## 2H-copper indium oxide (P63/mmc, No. 194)
PET-OMat-S (machine-learned potential) results
frequency of the lowest Γ-point optical mode (negative values denote imaginary frequencies): 45.79 cm^-1

## Co4 Hf1 Si4 Zr1 (C2/m, No. 12), +2% (010) biaxial strain
DFT-LDA results
average DOS within approximately ±0.2 eV of the Fermi level: 0.541 states/eV per atom